Computed values

We ran SevenNet-0 (machine-learned potential) on Co$_{4}$GeSi$_{3}$ [R3, rhombohedral] and found that its volume per atom is 11.2 Å^3/atom.
When CaZnO$_{2}$ [R3m, rhombohedral] (R3m-ordered, unlike-pair fraction 38%) is calculated with PBEsol, the volume per atom is 11.4 Å^3/atom.
We ran PBE on Cs$_{2}$ZrF$_{4}$I$_{2}$ [P4/mmm, tetragonal] and found that its volume per atom is 29.3 Å^3/atom.
When VNbCN [P3m1, trigonal] is calculated with PBEsol, the volume per atom is 9.8 Å^3/atom.
When TiTaNbCo9 [P4mm] is calculated with SCAN, the volume per atom is 11.4 Å^3/atom.
When Li$_{2}$TaNbO$_{6}$ [R3, rhombohedral] (at 8 GPa) is calculated with MACE-MPA-0+D3(BJ) (machine-learned potential), the volume per atom is 10.1 Å^3/atom.
When In$_{2}$FeF$_{4}$ [I4/mmm, tetragonal] is calculated with PET-OMat-S (machine-learned potential) (remark: doubtful: it relaxed to a cell whose proportions differ from the given one's by over 8%), the volume per atom is 17.9 Å^3/atom.
We ran PET-MAD-S 1.6 (machine-learned potential) on InSc$_{2}$F$_{9}$ [Cmmm, orthorhombic] and found that its volume per atom is 16.8 Å^3/atom.